{"compound": "tetragonal (P42/nmc) HfO2 with Ca on 3.12% of the cation sites and compensating vacancies on 1.56% of the O sites", "system": "clamped to the polar phase's (111) plane at -2% biaxial strain, in its own lowest orientation, one quasi-random Hf31CaO63 cell", "method": "r2SCAN+rVV10", "remark": "the tetragonal cell is distorted, and is tetragonal only on average", "mean Z* of Ca [e]": 2.54, "mean Z* of Hf [e]": 5.08, "mean Z* of O [e]": -2.54}
{"compound": "amorphous In-Ga-O with In:Ga = 1:1", "system": "H atom (neighbours In at 1.95 Å (which has 5 O); nearest O at 2.05 and 2.26 Å) with the most spin in its sphere at interstitial H (charge 0; as H on metal; nearest metals In at 1.9 Å, Ga at 2.3 Å, In at 2.5 Å, Ga at 2.9 Å and In at 3.1 Å)", "method": "HSE06 on r2SCAN geometries", "remark": "a learned potential made the glass; the structure isn't a minimum in HSE06; this form is never the stable one in HSE06", "isotropic ¹H HFCC [MHz]": 974, "principal ¹H hyperfine coupling constant of least magnitude [MHz]": 968, "principal ¹H hyperfine coupling constant of intermediate magnitude [MHz]": 974, "¹H hyperfine interaction along the principal axis of strongest coupling [MHz]": 980}
{"compound": "single Cu adatom on Cu(111) with 3% in-plane biaxial tension", "method": "RPBE", "remark": "not checked against measurements", "Ed (hopping, easiest direction) [eV]": 0.059}
{"compound": "gaseous SnMe3(NH2)", "system": "name: amidotrimethyltin", "method": "r2SCAN-D4//ωB97X-D3(BJ)", "remark": "not checked against measurements; the ion is at best metastable", "electron affinity (adiabatic) [eV]": -0.37, "vertical photodetachment energy of the anion [eV]": 0.69}
{"compound": "V_O near the interfaces of a Hf0.5Zr0.5O2/SiO2 bilayer on Si(001)", "system": "0.1 Å into the amorphous SiO2 from interface 3, the second interface of SiO2 with Hf0.5Zr0.5O2, at a site bonded to 2 Hf + 1 Zr", "method": "HSE06 hybrid DFT", "remark": "one site in one model; shallow levels aren't counted", "stable charge state q for EF = EV (Si) [e]": 1, "thermodynamically stable charge state for EF at the Si CBM [e]": 0.00}
{"compound": "β-Si3N4(0001) with 6.0 OH and 6.0 NH per nm², carrying the product of O-H* + Ru(EtCp)2 → O-Ru(EtCp)* + EtCpH", "system": "reaction Ru(EtCp)* + H2 → RuH(EtCp)* + H* (with that H on an atom that held the fragment), 1.50 nm² cell, gas at 10 Pa", "method": "transition-state theory on rev-vdW-DF2//r2SCAN+rVV10", "remark": "not checked against measurements; includes a rearrangement of the surface; the slab has a lower form", "Arrhenius activation energy of the reaction from the adsorbed state at 250 °C [eV]": 0.98, "base-10 logarithm of the unimolecular rate constant from the adsorbed state in s⁻¹ at 250 °C": 3.3, "log10 of the one-way (forward) rate per site in s⁻¹ at 250 °C, with no reverse reaction": -3.6}
{"compound": "a-InGaZnO (In:Ga:Zn = 1:1:2)", "system": "Zn atom (neighbours O at 1.90, 1.94, 1.98 and 2.07 Å; nearest metal Zn at 2.92 Å), melt-quench model no. 2, without defects", "method": "r2SCAN ΔSCF", "remark": "not checked against measurements; a learned potential made the glass", "Zn 2p XPS binding energy shift vs. the mean over Zn atoms in the defect-free film [eV]": -0.52}
{"compound": "amorphous In2O3", "system": "In atom (neighbours O at 2.08, 2.16, 2.21, 2.21, 2.23 and 2.27 Å; nearest metal In at 3.23 Å), defect-free, quenched sample 2", "method": "r2SCAN ΔSCF", "remark": "not checked against measurements; a learned potential made the glass", "In 3d XPS binding energy shift vs. the mean over In atoms in the defect-free film [eV]": -0.08}
{"compound": "Ag2BaGe2", "space_group": "I4/mmm", "system": "cell and coordinates from the r²SCAN meta-GGA", "method": "HSE06 hybrid DFT", "⟨vF⟩ [×10⁵ m/s]": 9.25}
{"compound": "TiN(111) surface with a full O monolayer at bulk-continuation N sites, one in three O present as O-H", "system": "reaction O-H* + HfCpCl3 → O-HfCl3* + CpH (HfCpCl3 = trichloro(cyclopentadienyl)hafnium), in-plane cell area 0.93 nm²", "method": "r2SCAN+rVV10", "dTS(H–C) of the bond formed in the reaction [Å]": 1.47, "dTS(Hf–O) of the bond formed in the reaction [Å]": 3.69, "dTS(O–H) of the bond cleaved in the reaction [Å]": 1.19, "lower bound on the imaginary frequency of the transition state [1/cm]": 1027}
{"compound": "the gas-phase reaction GaH2Cl → GaH + HCl", "method": "CCSD(T)//PBE0-D3(BJ)", "remark": "not checked against measurements", "heat of reaction at 298 K (ΔH, negative if exothermic) [kJ/mol]": 175.2}
{"compound": "zinc-blende GaAs", "space_group": "F-43m", "system": "Mn on Ga's site, charge -1, 5 unpaired electrons, no free-carrier scattering, 1e20 defects/cm³, 300 K, relaxation-time approximation", "method": "PBEsol (partly with r2SCAN force constants) + T-matrix and Boltzmann transport", "remark": "the same calculation in r2SCAN missed its lab check on dopants that give free carriers; the defect's scattering is probably a little low; leaves out scattering by the defect's spin or reorientation", "frequency at which the cumulative κL reaches 50% of its total [THz]": 1.4, "mean free path below which phonons carry 50% of the heat [nm]": 200}
{"compound": "isolated system of one neutral hydrogen atom and one neutral titanium atom", "system": "lowest state found, E(AB) − E(A) − E(B)", "method": "scalar-relativistic ωB97M-V", "remark": "not checked against measurements", "interaction potential at an internuclear distance of 0.25 Å [eV]": 372.6, "interaction potential at an internuclear distance of 0.3 Å [eV]": 256.3, "interaction potential at an internuclear distance of 0.35 Å [eV]": 179.7, "interaction potential at an internuclear distance of 0.4 Å [eV]": 128.1, "interaction potential at an internuclear distance of 0.45 Å [eV]": 92.69, "interaction potential at an internuclear distance of 0.5 Å [eV]": 68.07}
{"compound": "extra O atom at an interstitial site near the amorphous HfO2/amorphous SiO2 interface", "system": "1.8 Å into the amorphous HfO2 from interface 2, bonded to 4 Hf at charge +2, bonded to 2 Hf + 1 Si at charge -2", "method": "HSE06 hybrid DFT", "remark": "one site in one model; a metastable level; includes a wider rearrangement of the stack; the defect moves or rebonds away from this site; not converged with the cell's size; this method missed its lab check", "+2/+1 CTL referenced to the VBM of amorphous HfO2 [eV]": 1.67, "conduction band minimum of amorphous HfO2 minus the (+2/+1) charge transition level [eV]": 3.89, "+2/+1 CTL referenced to the VBM of amorphous SiO2 [eV]": 2.16, "conduction band minimum of amorphous SiO2 minus the (+2/+1) charge transition level [eV]": 5.31, "+1/0 CTL referenced to the VBM of amorphous HfO2 [eV]": 0.96, "conduction band minimum of amorphous HfO2 minus the (+1/0) charge transition level [eV]": 4.60}
{"compound": "bare CoSi2(111) slab whose topmost trilayer is Si–Co–Si", "system": "Cl atom (bonded to Si and Co of the surface) of reacted BCl3 (split into BCl2 (on Co and Si) and Cl (on Co and Si)), surface coverage 0.91 nm⁻²", "method": "RPBE ΔSCF on r2SCAN+rVV10 geometries", "remark": "not checked against measurements; other products may be lower", "Cl 2p3/2 core-level shift (CLS) from Cl bound to B in gas-phase BCl3 after conversion to the vacuum scale by adding the adsorbate-free surface's work function [eV]": -2.93}
{"compound": "amorphous Ga-Zn-O with Ga:Zn = 5:1", "system": "Ga atom (bonded to 4 O; to 5 O without the defect; 2.27 Å from the defect) at an O vacancy (charge +2; the missing O was bonded to 3 Ga and 1 Zn; nearest metals Ga at 2.1 Å, Ga at 2.3 Å, Ga at 2.8 Å, Zn at 2.9 Å and Ga at 3.1 Å)", "method": "r2SCAN meta-GGA", "remark": "not checked against measurements; a learned potential made the glass; includes a lasting rearrangement of the glass; without the cell's charged background, about 0.2 eV higher per unit of positive charge; with the core hole its sign may differ", "initial-state Ga 1s core-level binding energy shift relative to the Ga average in the defect-free film [eV]": 0.15, "Ga 1s binding energy shift in the initial-state approximation, relative to the same atom without the defect [eV]": 0.37}
{"compound": "the gas-phase reaction Fe(iPr-amd)2 + NH3 → Fe(NH2)(iPr-amd) + HiPr-amd", "system": "iPr-amd: N,N'-diisopropylacetamidinato", "method": "transition-state theory on ωB97M-V//PBE0-D3(BJ)", "remark": "not checked against measurements; the saddle lies below the separated products; the reactants first form a complex; the barrier from the reactants' complex may be much higher", "log10 k_eff (s⁻¹) per molecule at 100 Pa co-reactant pressure and 200 °C": 0.9, "log10 k_eff (s⁻¹) per molecule at 100 Pa co-reactant pressure and 300 °C": 2.6, "log10 k_eff (s⁻¹) per molecule at 100 Pa co-reactant pressure and 400 °C": 2.5}
{"compound": "H2PO4⁻-assisted hydrolysis of the Si–N bond in Si(NH2)3-NHSiH3 (a silicon nitride cluster model) in aqueous solution", "system": "3 added explicit waters, c(etchant) = 1 mol/L, along the associative path", "method": "ωB97M-V/SMD//B3LYP-D4", "remark": "this method missed its lab check", "G(reactant complex) − G(separated reactants) at 25 °C [kJ/mol]": 14.5, "first transition-state free energy referenced to the reactants at infinite separation (silicon–oxygen bond formation, 25 °C) [kJ/mol]": 35.8, "ΔG of the first intermediate (adduct) vs. separated reactants at 25 °C [kJ/mol]": 10.6, "relative Gibbs energy of TS2 (hydrogen transfer, 25 °C, separated reactants as zero) [kJ/mol]": 11.8, "free energy of intermediate 2 (an adduct) with respect to the isolated reactants at 25 °C [kJ/mol]": -12.7, "relative Gibbs energy of the third transition state (hydrogen transfer, 25 °C, separated reactants = 0) [kJ/mol]": 0.4}
{"compound": "amorphous InGaZnO4", "system": "Ga atom (bonded to 4 O; 3.91 Å from the defect) at an O vacancy holding one H (charge -1; as H on metal; the missing O was bonded to 1 In, 2 Ga and 1 Zn; nearest metals Ga at 2.0 Å, Zn at 2.0 Å, Ga at 2.2 Å, In at 2.4 Å and Zn at 3.3 Å)", "method": "r2SCAN meta-GGA", "remark": "not checked against measurements; a learned potential made the glass; it may ionize in a larger cell; metals trap two of the electrons, and in HSE06 such forms are almost never as stable as charge +1; without the cell's charged background, about 0.2 eV higher per unit of positive charge; with the core hole its sign may differ", "initial-state Ga 1s core-level binding energy shift relative to the Ga average in the defect-free film [eV]": 0.21, "Ga 1s binding energy shift in the initial-state approximation, relative to the same atom without the defect [eV]": 0.08}
{"compound": "clean (0001) surface of ruthenium", "system": "reaction Ru(EtCp)2 → C14H17Ru* + H* (by C-H scission; Ru(EtCp)2 = bis(ethylcyclopentadienyl)ruthenium) at a full inhibitor layer of butanal (bound by butanal → C4H7O* + ½ H2; 3.8 per nm²), less one molecule per cell,, 1.57 nm² supercell, gas pressure 10 Pa", "method": "transition-state theory on rev-vdW-DF2//r2SCAN+rVV10", "remark": "not checked against measurements; assumes that the H is carried off; the inhibitors move aside, over an unknown barrier; with estimated vibrations", "base-10 logarithm of the per-site net rate in s⁻¹ at 150 °C, assuming no competing reactions": 4.1, "base-10 logarithm of the per-site net rate in s⁻¹ at 250 °C, assuming no competing reactions": 3.6, "base-10 logarithm of the per-site net rate in s⁻¹ at 350 °C, assuming no competing reactions": 2.9}
{"compound": "monoclinic HfO2", "space_group": "P2_1/c", "system": "substitutional boron on the hafnium site, charge +1, spin 1, about C1 symmetry, nucleus: O with 3 Hf at 2.08 to 2.18 Å and 1 O at 2.19 Å, 4.69 Å from the atom with the most spin", "method": "r2SCAN on HSE06 geometries", "remark": "a lower, rearranged state exists; in a test radical the isotropic part was over 25% off the all-electron value", "isotropic part of the ¹⁷O hyperfine tensor [MHz]": -34.2, "anisotropic ¹⁷O hyperfine coupling constant b (A∥ = a + 2b) [MHz]": -25.4}
{"compound": "atomic Cl adsorbed on Co/Si-terminated CoSi(100) precovered with 20.5 Co per nm²", "system": "slab cell with a surface area of 1.17 nm²", "method": "r2SCAN+rVV10//rev-vdW-DF2", "remark": "the same calculation in rev-vdW-DF2 missed its lab check on clean surfaces; the energy of spin polarization is rev-vdW-DF2's; the slab's lower magnetic state isn't used", "surface binding energy of the adsorbate, Eb (negative if bound) [eV]": -4.19}
{"compound": "Pmmn Cu3Al(100) under a thin melt-quenched SiO2 layer", "system": "layer of 39 atoms per nm², mean of 2 samples, 92 Å² surface cell, with the a axis shorter than b", "method": "LAK + Boltzmann transport", "remark": "the same calculation in r2SCAN missed its lab check on pure metals; a learned potential made the layer", "diffuse scattering fraction 1 - p (0 for specular scattering)": 0.513, "dρ/d(1/t) per surface in the thick-film limit, averaged over transport directions [μΩ cm nm]": 9.05, "one surface's contribution to (ρ − ρ0)d in a thick film with current along [001] [μΩ cm nm]": 8.59, "one surface's contribution to (ρ − ρ0)d in a thick film with current along [010] [μΩ cm nm]": 9.52}
{"compound": "Si(111), with one H on each top Si atom", "system": "etch step (*Si)3Si• + ClF3(g) → (*Si)3SiF + ClF2(g) (the dangling bond taking F from ClF3), 1.15 nm² cell", "method": "HSE06-D3(BJ)//r2SCAN+rVV10", "remark": "its k-points omit Γ, so the gap may be too wide", "calculated Eg of the thin slab before reaction, surface states included [eV]": 1.49, "slab HOMO energy vs. vacuum before the reaction step [eV]": -5.30, "slab LUMO energy vs. vacuum before the reaction step [eV]": -3.80}